Computed values

Cs₄HgS₂ (space group P3m1, trigonal)
functional: r²SCAN+rVV10
volume: 45 Å³/atom

sodium hydrogen sulfide (NaSH) (space group Cmc2₁, orthorhombic)
functional: r²SCAN+rVV10
volume: 17 Å³/atom